CsCl-type CaCd
functional: r²SCAN
perceptual lightness L*: 75
color coordinate a*: -10
colour coordinate b*: -7
C* (CIELAB color): 12

CeYH₂Br₄ in P-6m2, No. 187
functional: r2SCAN+rVV10
electron density-of-states effective mass: 28 m₀
effective density of states in the conduction band at room temperature: 3.6e+21 per cm³
energy difference from the first conduction band to the next with the same spin: 0.00 eV
DOS effective mass m*_DOS (holes): 19 m₀
hole effective density of states (Nv) at room temperature: 2.1e+21 per cm³
energy offset ΔE to the next same-spin valence band: 0.00 eV